Relaxed structures from a DFT study of Rh on Ir's site at the 1/2⟨110⟩ edge dislocation in Ir (Fm-3m)

They can include metastable forms and reference structures, such as a clean host or a free molecule. Learned potentials proposed many of the starting structures, and made any amorphous part.

The defect in the dipole's cell (Ir743Rh), relaxed in PBEsol with the first 504 atoms held:
744
Lattice="42.242 0 0 0.0701 26.5451 2.3458 0 0 9.383" pbc="T T T"
Ir 19.674 1.133 0.743
Ir 2.668 1.22 0.73
Ir 16.853 1.278 0.72
Ir 5.489 1.352 0.706
Ir 8.315 1.439 0.677
Ir 11.181 1.449 0.669
Ir 14.026 1.4 0.69
Ir 28.224 7.383 0.734
Ir 30.926 7.353 0.733
Ir 33.63 7.372 0.733
Ir 36.332 7.435 0.734
Ir 25.526 7.457 0.736
Ir 39.026 7.532 0.736
Ir 22.84 7.565 0.741
Ir 41.702 7.654 0.747
Ir 36.507 0.834 0.788
Ir 22.484 0.992 0.763
Ir 39.303 0.955 0.769
Ir 42.103 1.085 0.75
Ir 20.177 7.7 0.76
Ir 2.107 7.796 0.775
Ir 17.555 7.863 0.803
Ir 4.707 7.96 0.83
Ir 7.276 8.044 0.896
Ir 9.841 8.022 0.949
Ir 12.414 8.031 0.931
Ir 14.977 8.009 0.867
Ir 6.8 3.602 1.431
Ir 9.733 3.622 1.377
Ir 12.665 3.618 1.392
Ir 26.747 3.003 1.547
Ir 23.969 3.109 1.533
Ir 37.836 3.08 1.538
Ir 21.181 3.238 1.515
Ir 40.616 3.198 1.523
Ir 1.162 3.329 1.503
Ir 18.383 3.382 1.49
Ir 3.962 3.468 1.474
Ir 15.565 3.534 1.456
Ir 37.622 9.698 1.511
Ir 40.283 9.813 1.522
Ir 0.686 9.95 1.541
Ir 21.604 9.854 1.529
Ir 29.52 2.937 1.554
Ir 32.292 2.931 1.555
Ir 35.063 2.984 1.55
Ir 18.97 10.005 1.554
Ir 3.313 10.1 1.57
Ir 5.931 10.223 1.606
Ir 13.737 10.248 1.623
Ir 16.351 10.158 1.589
Ir 8.541 10.271 1.633
Ir 11.137 10.272 1.638
Ir 0.492 16.664 1.564
Ir 3.149 16.787 1.577
Ir 16.514 16.827 1.579
Ir 5.818 16.881 1.584
Ir 8.494 16.936 1.588
Ir 11.169 16.945 1.59
Ir 13.844 16.908 1.586
Ir 8.284 5.759 2.011
Ir 11.192 5.761 1.983
Ir 14.15 5.728 2.069
Ir 17.116 5.632 2.23
Ir 5.264 5.703 2.182
Ir 30.916 5.138 2.314
Ir 25.435 5.249 2.306
Ir 28.178 5.171 2.312
Ir 33.652 5.159 2.313
Ir 36.393 5.227 2.308
Ir 39.138 5.327 2.3
Ir 22.684 5.359 2.296
Ir 41.892 5.447 2.288
Ir 19.923 5.49 2.277
Ir 2.424 5.579 2.26
Ir 38.904 11.98 2.296
Ir 41.544 12.115 2.315
Ir 20.355 12.164 2.323
Ir 1.937 12.261 2.339
Ir 41.312 18.822 2.337
Ir 21.048 25.434 2.341
Ir 40.864 25.39 2.347
Ir 1.424 25.523 2.329
Ir 4.221 25.648 2.309
Ir 18.241 25.573 2.321
Ir 7.017 25.749 2.291
Ir 15.44 25.696 2.301
Ir 9.823 25.798 2.282
Ir 12.638 25.779 2.285
Ir 17.726 12.317 2.352
Ir 4.569 12.395 2.368
Ir 15.094 12.433 2.383
Ir 7.204 12.476 2.398
Ir 9.835 12.503 2.415
Ir 12.462 12.49 2.409
Ir 1.739 18.95 2.353
Ir 17.926 18.993 2.353
Ir 4.428 19.056 2.357
Ir 7.128 19.131 2.358
Ir 15.235 19.091 2.356
Ir 9.832 19.166 2.358
Ir 12.534 19.152 2.358
Ir 6.901 1.404 3.036
Ir 12.611 1.437 3.022
Ir 9.741 1.451 3.015
Ir 37.904 0.892 3.124
Ir 40.702 1.019 3.105
Ir 21.08 1.062 3.099
Ir 1.263 1.153 3.086
Ir 18.266 1.205 3.077
Ir 4.078 1.289 3.065
Ir 15.44 1.345 3.052
Ir 26.874 7.415 3.08
Ir 29.575 7.362 3.079
Ir 32.278 7.357 3.079
Ir 34.981 7.399 3.079
Ir 24.181 7.507 3.083
Ir 37.68 7.48 3.08
Ir 21.505 7.63 3.094
Ir 40.367 7.59 3.086
Ir 0.788 7.722 3.104
Ir 18.86 7.777 3.123
Ir 3.413 7.877 3.145
Ir 40.161 14.284 3.102
Ir 0.554 14.429 3.126
Ir 19.109 14.479 3.132
Ir 3.196 14.561 3.144
Ir 16.465 14.604 3.149
Ir 0.226 21.094 3.146
Ir 2.979 21.211 3.135
Ir 5.723 21.307 3.128
Ir 13.938 21.339 3.125
Ir 16.682 21.254 3.132
Ir 8.463 21.368 3.123
Ir 11.2 21.38 3.123
Ir 16.264 7.949 3.179
Ir 5.994 8.019 3.209
Ir 13.695 8.034 3.247
Ir 5.849 14.661 3.157
Ir 8.505 14.715 3.168
Ir 11.159 14.723 3.171
Ir 13.813 14.687 3.163
Ir 8.557 8.041 3.273
Ir 11.129 8.018 3.297
Ir 8.262 3.624 3.741
Ir 11.193 3.619 3.722
Ir 19.783 3.308 3.849
Ir 2.56 3.398 3.836
Ir 5.374 3.54 3.803
Ir 16.979 3.456 3.82
Ir 14.134 3.597 3.773
Ir 30.906 2.926 3.9
Ir 28.134 2.964 3.897
Ir 33.677 2.951 3.899
Ir 36.449 3.028 3.89
Ir 25.36 3.052 3.886
Ir 39.225 3.137 3.877
Ir 22.576 3.172 3.871
Ir 42.009 3.262 3.859
Ir 36.286 9.652 3.853
Ir 22.928 9.787 3.867
Ir 38.954 9.752 3.861
Ir 20.285 9.927 3.886
Ir 41.608 9.879 3.876
Ir 2.001 10.024 3.9
Ir 17.659 10.085 3.916
Ir 4.623 10.17 3.934
Ir 41.413 16.594 3.9
Ir 1.818 16.728 3.917
Ir 4.482 16.838 3.927
Ir 17.845 16.773 3.92
Ir 7.156 16.914 3.933
Ir 9.832 16.946 3.935
Ir 12.507 16.933 3.934
Ir 15.18 16.873 3.929
Ir 40.962 23.214 3.93
Ir 1.507 23.342 3.911
Ir 18.154 23.39 3.906
Ir 4.286 23.459 3.897
Ir 7.058 23.548 3.886
Ir 15.374 23.501 3.892
Ir 9.83 23.593 3.882
Ir 12.601 23.575 3.884
Ir 15.043 10.213 3.953
Ir 7.238 10.257 3.968
Ir 9.84 10.274 3.984
Ir 12.435 10.265 3.979
Ir 9.744 5.763 4.33
Ir 6.777 5.737 4.43
Ir 12.648 5.752 4.35
Ir 15.676 5.691 4.517
Ir 24.061 5.301 4.647
Ir 37.765 5.274 4.65
Ir 21.305 5.423 4.634
Ir 40.514 5.385 4.641
Ir 1.031 5.513 4.623
Ir 3.833 5.646 4.58
Ir 18.526 5.561 4.604
Ir 5.619 25.703 4.646
Ir 14.04 25.745 4.637
Ir 8.418 25.781 4.63
Ir 11.232 25.798 4.628
Ir 29.547 5.148 4.66
Ir 32.284 5.142 4.66
Ir 26.807 5.205 4.655
Ir 35.022 5.188 4.657
Ir 40.225 12.045 4.651
Ir 0.62 12.187 4.672
Ir 19.04 12.241 4.683
Ir 3.253 12.332 4.699
Ir 5.886 12.443 4.729
Ir 16.41 12.382 4.713
Ir 13.778 12.468 4.744
Ir 0.401 18.888 4.692
Ir 3.081 19.006 4.701
Ir 16.582 19.046 4.701
Ir 5.777 19.098 4.703
Ir 13.885 19.127 4.703
Ir 8.48 19.154 4.704
Ir 11.183 19.165 4.704
Ir 39.46 25.323 4.703
Ir 19.644 25.504 4.677
Ir 42.266 25.457 4.684
Ir 2.823 25.587 4.665
Ir 16.84 25.638 4.656
Ir 8.52 12.495 4.755
Ir 11.148 12.501 4.761
Ir 19.675 1.132 5.434
Ir 42.103 1.085 5.442
Ir 2.668 1.22 5.422
Ir 16.853 1.279 5.411
Ir 5.489 1.353 5.398
Ir 8.315 1.439 5.369
Ir 11.181 1.449 5.36
Ir 14.027 1.4 5.381
Ir 28.224 7.383 5.425
Ir 30.926 7.353 5.424
Ir 33.63 7.372 5.425
Ir 36.332 7.435 5.425
Ir 25.526 7.457 5.427
Ir 39.026 7.532 5.428
Ir 22.84 7.565 5.433
Ir 41.702 7.653 5.439
Ir 36.507 0.834 5.479
Ir 22.484 0.992 5.455
Ir 39.303 0.955 5.46
Ir 20.177 7.7 5.451
Ir 2.107 7.796 5.467
Ir 17.555 7.863 5.494
Ir 4.706 7.96 5.521
Ir 41.478 14.357 5.46
Ir 1.874 14.498 5.481
Ir 17.789 14.546 5.487
Ir 4.521 14.617 5.497
Ir 7.177 14.694 5.509
Ir 9.832 14.725 5.517
Ir 12.485 14.711 5.514
Ir 15.139 14.652 5.502
Ir 41.089 21.03 5.501
Ir 1.604 21.155 5.486
Ir 18.057 21.2 5.483
Ir 4.352 21.263 5.477
Ir 7.094 21.343 5.471
Ir 15.309 21.3 5.474
Ir 9.832 21.38 5.468
Ir 12.568 21.366 5.469
Ir 7.276 8.044 5.588
Ir 9.841 8.022 5.641
Ir 12.414 8.031 5.622
Ir 14.977 8.009 5.559
Ir 15.564 3.534 6.148
Ir 6.8 3.602 6.122
Ir 9.733 3.622 6.068
Ir 12.665 3.618 6.084
Ir 29.52 2.937 6.245
Ir 32.292 2.931 6.246
Ir 26.747 3.003 6.238
Ir 35.063 2.984 6.241
Ir 23.969 3.109 6.225
Ir 37.836 3.08 6.229
Ir 21.181 3.238 6.207
Ir 40.616 3.198 6.214
Ir 1.162 3.329 6.194
Ir 18.384 3.381 6.181
Ir 3.962 3.468 6.166
Ir 37.622 9.698 6.203
Ir 40.283 9.813 6.213
Ir 0.686 9.95 6.232
Ir 21.604 9.854 6.221
Ir 18.97 10.005 6.245
Ir 2.897 23.403 6.249
Ir 16.763 23.449 6.244
Ir 5.673 23.508 6.236
Ir 13.988 23.544 6.232
Ir 8.444 23.577 6.229
Ir 11.215 23.592 6.228
Ir 3.313 10.1 6.262
Ir 5.931 10.223 6.298
Ir 13.737 10.248 6.314
Ir 16.351 10.158 6.28
Ir 8.541 10.271 6.324
Ir 11.137 10.272 6.33
Ir 0.492 16.664 6.256
Ir 3.149 16.787 6.269
Ir 16.514 16.827 6.271
Ir 5.818 16.881 6.276
Ir 8.494 16.936 6.28
Ir 11.169 16.945 6.281
Ir 13.844 16.908 6.277
Ir 39.565 23.145 6.288
Ir 0.115 23.28 6.266
Ir 19.548 23.326 6.261
Ir 8.284 5.759 6.702
Ir 11.192 5.761 6.675
Ir 14.15 5.728 6.76
Ir 17.116 5.632 6.922
Ir 5.264 5.703 6.873
Ir 30.916 5.138 7.006
Ir 25.435 5.249 6.998
Ir 28.178 5.17 7.004
Ir 33.652 5.159 7.005
Ir 36.393 5.227 7
Ir 39.138 5.327 6.992
Ir 22.684 5.359 6.987
Ir 41.892 5.447 6.98
Ir 19.923 5.49 6.968
Ir 2.424 5.579 6.952
Ir 38.904 11.98 6.988
Ir 41.544 12.115 7.006
Ir 20.355 12.164 7.015
Ir 1.936 12.261 7.031
Ir 17.726 12.317 7.043
Ir 41.312 18.822 7.029
Ir 1.739 18.95 7.044
Ir 17.926 18.993 7.044
Ir 4.428 19.056 7.048
Ir 7.128 19.131 7.049
Ir 15.235 19.091 7.048
Ir 9.832 19.166 7.05
Ir 12.534 19.152 7.049
Ir 21.048 25.434 7.033
Ir 40.864 25.39 7.039
Ir 1.424 25.523 7.02
Ir 4.221 25.648 7.001
Ir 18.241 25.573 7.013
Ir 7.017 25.749 6.983
Ir 15.441 25.696 6.992
Ir 9.823 25.798 6.973
Ir 12.638 25.779 6.977
Ir 4.569 12.395 7.059
Ir 15.094 12.433 7.075
Ir 7.204 12.476 7.089
Ir 9.835 12.503 7.106
Ir 12.462 12.49 7.101
Ir 15.44 1.345 7.743
Ir 6.901 1.405 7.728
Ir 12.611 1.437 7.714
Ir 9.741 1.451 7.706
Ir 37.904 0.892 7.816
Ir 40.702 1.019 7.797
Ir 21.08 1.062 7.791
Ir 1.264 1.153 7.778
Ir 18.266 1.205 7.769
Ir 4.078 1.289 7.756
Ir 26.874 7.415 7.772
Ir 29.575 7.362 7.77
Ir 32.278 7.357 7.77
Ir 34.981 7.399 7.771
Ir 24.181 7.507 7.775
Ir 37.68 7.48 7.772
Ir 21.505 7.63 7.786
Ir 40.367 7.59 7.777
Ir 0.788 7.722 7.796
Ir 18.86 7.777 7.815
Ir 3.413 7.877 7.837
Ir 40.161 14.284 7.794
Ir 0.554 14.429 7.817
Ir 19.109 14.479 7.824
Ir 3.196 14.561 7.835
Ir 16.465 14.604 7.841
Ir 5.849 14.661 7.849
Ir 0.226 21.094 7.838
Ir 2.979 21.211 7.827
Ir 5.723 21.307 7.819
Ir 13.938 21.339 7.817
Ir 16.682 21.254 7.824
Ir 8.463 21.368 7.815
Ir 11.2 21.38 7.814
Ir 16.264 7.949 7.87
Ir 5.994 8.019 7.9
Ir 13.695 8.034 7.938
Ir 8.505 14.715 7.86
Ir 11.159 14.723 7.863
Ir 13.813 14.687 7.855
Ir 8.558 8.041 7.964
Ir 11.129 8.018 7.988
Ir 8.262 3.625 8.433
Ir 11.194 3.619 8.413
Ir 19.783 3.308 8.541
Ir 2.56 3.398 8.527
Ir 5.374 3.54 8.494
Ir 16.979 3.456 8.511
Ir 14.134 3.597 8.465
Ir 36.286 9.652 8.545
Ir 30.906 2.926 8.592
Ir 28.134 2.964 8.589
Ir 33.677 2.951 8.591
Ir 36.449 3.028 8.582
Ir 25.359 3.052 8.578
Ir 39.225 3.137 8.568
Ir 22.576 3.172 8.562
Ir 42.009 3.262 8.551
Ir 22.928 9.787 8.558
Ir 38.954 9.752 8.553
Ir 20.285 9.927 8.577
Ir 41.608 9.879 8.567
Ir 2.001 10.024 8.591
Ir 17.659 10.085 8.608
Ir 4.623 10.17 8.625
Ir 15.043 10.213 8.644
Ir 41.413 16.594 8.592
Ir 1.818 16.728 8.609
Ir 4.482 16.838 8.619
Ir 17.845 16.773 8.612
Ir 7.156 16.914 8.624
Ir 9.832 16.946 8.627
Ir 12.507 16.933 8.625
Ir 15.18 16.873 8.62
Ir 40.962 23.214 8.622
Ir 1.507 23.342 8.603
Ir 18.154 23.39 8.598
Ir 4.286 23.459 8.588
Ir 7.058 23.548 8.577
Ir 15.374 23.501 8.583
Ir 9.83 23.593 8.574
Ir 12.601 23.575 8.575
Ir 7.238 10.257 8.659
Ir 9.84 10.274 8.675
Ir 12.435 10.265 8.671
Ir 9.744 5.764 9.022
Ir 12.648 5.752 9.041
Ir 6.776 5.737 9.122
Ir 15.676 5.691 9.209
Ir 26.807 5.205 9.347
Ir 35.022 5.188 9.348
Ir 24.061 5.301 9.339
Ir 37.765 5.274 9.342
Ir 21.305 5.423 9.326
Ir 40.515 5.385 9.332
Ir 1.031 5.513 9.315
Ir 3.833 5.646 9.271
Ir 18.526 5.561 9.295
Ir 40.225 12.045 9.342
Ir 16.84 25.638 9.348
Ir 5.619 25.703 9.337
Ir 14.04 25.745 9.329
Ir 8.418 25.781 9.322
Ir 11.232 25.798 9.319
Ir 29.547 5.148 9.351
Ir 32.284 5.142 9.352
Ir 0.62 12.187 9.363
Ir 19.04 12.241 9.374
Ir 3.253 12.332 9.39
Ir 5.886 12.443 9.421
Ir 16.41 12.382 9.404
Ir 8.52 12.495 9.446
Ir 13.777 12.468 9.436
Ir 0.401 18.888 9.384
Ir 3.081 19.006 9.393
Ir 16.582 19.046 9.392
Ir 5.777 19.098 9.395
Ir 13.885 19.127 9.395
Ir 8.48 19.154 9.395
Ir 11.183 19.165 9.395
Ir 39.46 25.323 9.395
Ir 19.644 25.504 9.369
Ir 42.266 25.457 9.375
Ir 2.823 25.587 9.356
Ir 11.148 12.501 9.452
Ir 41.478 14.357 10.152
Ir 1.874 14.498 10.172
Ir 17.789 14.546 10.179
Ir 4.521 14.617 10.188
Ir 7.177 14.694 10.201
Ir 9.832 14.725 10.209
Ir 12.485 14.711 10.206
Ir 15.139 14.652 10.194
Ir 41.089 21.03 10.192
Ir 1.604 21.155 10.178
Ir 18.057 21.2 10.175
Ir 4.352 21.263 10.168
Ir 7.094 21.343 10.162
Ir 15.309 21.3 10.166
Ir 9.832 21.38 10.16
Ir 12.568 21.366 10.161
Ir 2.897 23.403 10.941
Ir 16.763 23.449 10.936
Ir 5.673 23.508 10.928
Ir 13.988 23.544 10.924
Ir 8.444 23.577 10.92
Ir 11.215 23.592 10.92
Ir 39.565 23.145 10.979
Ir 0.115 23.28 10.957
Ir 19.548 23.326 10.952
Ir 30.898 0.72 0.809
Ir 33.708 0.747 0.804
Ir 28.086 0.762 0.802
Ir 25.286 0.861 0.784
Ir 26.924 9.633 1.507
Ir 29.598 9.581 1.502
Ir 32.273 9.576 1.502
Ir 34.949 9.616 1.505
Ir 24.257 9.727 1.515
Ir 29.656 16.246 1.458
Ir 32.247 16.249 1.452
Ir 27.054 16.296 1.476
Ir 34.855 16.273 1.474
Ir 24.437 16.409 1.515
Ir 37.471 16.373 1.509
Ir 40.095 16.522 1.542
Ir 21.814 16.567 1.547
Ir 19.173 16.711 1.567
Ir 30.956 18.5 2.135
Ir 25.826 18.547 2.247
Ir 28.391 18.479 2.183
Ir 33.525 18.475 2.172
Ir 36.092 18.517 2.24
Ir 28.288 11.822 2.272
Ir 30.943 11.794 2.265
Ir 33.597 11.81 2.27
Ir 25.635 11.898 2.285
Ir 36.253 11.873 2.282
Ir 22.99 12.018 2.301
Ir 23.237 18.715 2.306
Ir 38.678 18.672 2.3
Ir 20.599 18.867 2.339
Ir 29.524 25.078 2.418
Ir 32.394 25.068 2.418
Ir 35.228 25.13 2.394
Ir 26.691 25.154 2.389
Ir 23.865 25.29 2.363
Ir 38.052 25.254 2.368
Ir 29.635 14.023 3.026
Ir 32.262 14.019 3.023
Ir 27.004 14.073 3.048
Ir 34.894 14.054 3.044
Ir 26.686 0.806 3.139
Ir 35.108 0.784 3.143
Ir 23.885 0.924 3.119
Ir 37.528 14.145 3.074
Ir 24.372 14.179 3.08
Ir 21.742 14.33 3.109
Ir 19.435 21.14 3.143
Ir 29.49 0.732 3.153
Ir 32.305 0.725 3.154
Ir 36.879 20.834 3.232
Ir 25.016 20.865 3.219
Ir 22.201 21.006 3.165
Ir 39.701 20.964 3.169
Ir 28.022 20.78 3.395
Ir 33.873 20.766 3.404
Ir 30.942 20.756 3.45
Ir 30.935 9.573 3.847
Ir 33.611 9.59 3.849
Ir 30.954 16.247 3.798
Ir 25.745 16.341 3.842
Ir 28.356 16.263 3.811
Ir 33.551 16.252 3.806
Ir 36.163 16.313 3.836
Ir 28.261 9.601 3.85
Ir 25.589 9.676 3.856
Ir 38.782 16.446 3.872
Ir 23.127 16.488 3.878
Ir 20.496 16.642 3.904
Ir 20.944 23.258 3.925
Ir 35.337 22.936 3.994
Ir 26.57 22.96 3.987
Ir 23.744 23.113 3.952
Ir 38.165 23.076 3.957
Ir 29.488 22.901 4.054
Ir 32.413 22.894 4.053
Ir 29.672 18.493 4.498
Ir 32.243 18.491 4.492
Ir 29.616 11.804 4.612
Ir 32.269 11.797 4.612
Ir 34.925 11.836 4.622
Ir 26.962 11.855 4.624
Ir 37.579 11.921 4.634
Ir 24.311 11.953 4.638
Ir 27.112 18.498 4.558
Ir 34.808 18.48 4.55
Ir 24.537 18.626 4.625
Ir 37.381 18.587 4.618
Ir 21.671 12.089 4.657
Ir 21.923 18.795 4.672
Ir 39.99 18.75 4.668
Ir 19.265 18.933 4.693
Ir 25.278 25.217 4.721
Ir 36.641 25.188 4.725
Ir 22.454 25.363 4.697
Ir 28.104 25.105 4.751
Ir 30.959 25.069 4.769
Ir 33.816 25.089 4.754
Ir 28.32 14.043 5.381
Ir 30.949 14.017 5.367
Ir 33.577 14.03 5.377
Ir 25.688 14.119 5.41
Ir 36.211 14.092 5.404
Ir 38.845 14.212 5.434
Ir 23.057 14.253 5.441
Ir 30.897 0.719 5.501
Ir 33.708 0.748 5.496
Ir 28.086 0.762 5.494
Ir 25.286 0.861 5.475
Ir 20.427 14.406 5.467
Ir 23.604 20.935 5.532
Ir 38.297 20.897 5.537
Ir 20.815 21.075 5.497
Ir 26.482 20.814 5.638
Ir 35.393 20.793 5.662
Ir 29.505 20.759 5.793
Ir 32.399 20.757 5.788
Ir 32.25 16.248 6.146
Ir 26.924 9.634 6.198
Ir 29.598 9.581 6.194
Ir 32.273 9.576 6.193
Ir 34.949 9.616 6.196
Ir 24.257 9.727 6.206
Ir 27.052 16.294 6.171
Ir 29.657 16.255 6.151
Ir 34.855 16.273 6.165
Ir 24.437 16.41 6.207
Ir 37.472 16.373 6.2
Ir 40.095 16.522 6.233
Ir 21.814 16.567 6.238
Ir 19.173 16.711 6.259
Ir 25.151 23.038 6.314
Ir 36.758 23.004 6.318
Ir 22.343 23.187 6.283
Ir 28.011 22.909 6.365
Ir 30.954 22.9 6.408
Ir 33.888 22.899 6.373
Ir 30.958 18.507 6.827
Ir 25.828 18.548 6.94
Ir 28.394 18.484 6.873
Ir 33.526 18.476 6.864
Ir 36.092 18.518 6.931
Ir 28.288 11.822 6.963
Ir 30.942 11.794 6.956
Ir 33.596 11.812 6.962
Ir 25.636 11.9 6.977
Ir 36.253 11.873 6.973
Ir 22.99 12.018 6.993
Ir 23.237 18.715 6.997
Ir 38.678 18.672 6.992
Ir 20.599 18.867 7.031
Ir 29.523 25.076 7.108
Ir 32.396 25.071 7.111
Ir 35.229 25.131 7.086
Ir 26.691 25.154 7.082
Ir 23.864 25.29 7.055
Ir 38.052 25.254 7.059
Ir 29.635 14.023 7.717
Ir 32.261 14.02 7.715
Ir 27.005 14.075 7.74
Ir 34.894 14.054 7.735
Ir 29.49 0.733 7.845
Ir 32.304 0.725 7.845
Ir 26.686 0.806 7.831
Ir 35.108 0.785 7.834
Ir 23.885 0.924 7.811
Ir 37.528 14.145 7.765
Ir 24.372 14.18 7.772
Ir 21.743 14.33 7.801
Ir 19.435 21.14 7.835
Ir 36.88 20.834 7.922
Ir 25.021 20.866 7.914
Ir 22.202 21.006 7.856
Ir 39.701 20.964 7.861
Ir 28.011 20.778 8.083
Ir 30.953 20.761 8.144
Ir 33.867 20.766 8.1
Ir 28.261 9.601 8.541
Ir 30.935 9.573 8.539
Ir 33.611 9.59 8.54
Ir 25.589 9.676 8.547
Ir 30.952 16.243 8.489
Ir 25.746 16.343 8.534
Ir 28.357 16.259 8.503
Ir 33.55 16.254 8.498
Ir 36.162 16.313 8.528
Ir 38.782 16.446 8.564
Ir 23.127 16.488 8.569
Ir 20.496 16.642 8.596
Ir 23.744 23.113 8.643
Ir 38.165 23.076 8.648
Ir 20.944 23.258 8.616
Ir 29.481 22.894 8.742
Ir 32.418 22.898 8.747
Ir 35.336 22.935 8.686
Ir 26.571 22.963 8.68
Rh 29.674 18.488 9.19
Ir 32.238 18.489 9.184
Ir 34.803 18.481 9.241
Ir 29.615 11.803 9.304
Ir 32.269 11.796 9.303
Ir 34.925 11.836 9.313
Ir 26.961 11.854 9.315
Ir 37.579 11.921 9.326
Ir 24.311 11.953 9.33
Ir 21.671 12.089 9.349
Ir 27.119 18.499 9.25
Ir 24.541 18.626 9.315
Ir 37.378 18.588 9.309
Ir 21.926 18.795 9.364
Ir 39.99 18.75 9.359
Ir 19.265 18.934 9.385
Ir 28.105 25.105 9.443
Ir 33.816 25.089 9.447
Ir 25.277 25.218 9.412
Ir 36.64 25.187 9.417
Ir 22.454 25.363 9.389
Ir 30.956 25.068 9.458
Ir 28.32 14.042 10.072
Ir 30.948 14.016 10.059
Ir 33.577 14.03 10.068
Ir 25.687 14.119 10.102
Ir 36.211 14.092 10.096
Ir 38.845 14.212 10.126
Ir 23.057 14.253 10.132
Ir 20.427 14.406 10.159
Ir 23.603 20.934 10.223
Ir 38.297 20.897 10.229
Ir 20.815 21.075 10.189
Ir 26.498 20.815 10.337
Ir 35.398 20.792 10.351
Ir 29.494 20.761 10.468
Ir 32.384 20.752 10.483
Ir 25.152 23.036 11.005
Ir 36.758 23.004 11.01
Ir 22.343 23.187 10.974
Ir 28.017 22.912 11.061
Ir 30.945 22.899 11.097
Ir 33.888 22.895 11.065
